Calculated properties

Compound & Space group & System & Method & Remark & Result \\
\hline
CaY₂Al₉ & #166 & neutral Y-on-Ca antisite defect (Y_Ca), 48-atom host supercell & optB88-vdW & - & density of states within about 0.4 eV of the Fermi level 0.474 states/eV per atom \\
Zr₅TaN₆ & #6 & N-site As (As_N) (next to 1 Ta and 5 Zr), sublattice concentration 1/12 & OFR2 & doubtful: it includes the strain energy of another functional's geometry & substitution energy 4.98 eV \\
Ti₅Au₂Al & #139 & - & DFT-HSE06 & - & density of states within about 0.2 eV of the Fermi level 0.556 states/eV per atom \\
Fe6Co & R-3 & (11-20) surface, 15.7 Å film & DFT (LDA) & - & magnetic moment 2.26 μB per atom \\
SrCuGe & #187 & (112̄0)-oriented surface, 12.5 Å slab & DFT-HSE06 & doubtful & density of states within about 0.2 eV of the Fermi level 0.382 states/eV per atom \\
YTlSSe & #186 & Se-site Te (Te_Se), sublattice concentration 1/8 & DFT-r2SCAN & - & substitution energy 0.86 eV \\
Ta4IrCo & P4/mcc & - & N12 & - & density of states within about 0.4 eV of the Fermi level 0.893 states/eV per atom \\
Sr₂IrO₃ & #71 & (100)-oriented surface, 7.3 Å slab & DFT-PBEsol & - & work function 2.50 eV \\
RhNiSi₂ & #99 & Ni-site Pt (Pt_Ni), sublattice concentration 1/8 & DFT-HSE06 & - & substitution energy -0.48 eV \\
BaInAlTe₄ & #125 & (101)-oriented surface, 8.1 Å slab & DFT-HSE06 & - & theoretical smallest direct gap 2.075 eV \\
Y4Ni2SiGe3 & Cm & - & rVV10 & - & density of states within about 0.4 eV of the Fermi level 0.652 states/eV per atom \\
Pd₂CoCuIn₈ & #139 & - & MS-B86bl & - & density of states within about 0.4 eV of the Fermi level 0.443 states/eV per atom \\